{"formula": "Zr3In2Al", "sg": "P4/mmm", "case": "Sn substituting for Al, 1 in 4", "xc": "PBEsol", "electronic DOS in a window of about ±0.4 eV centered on the Fermi energy [states/eV per atom]": 0.675}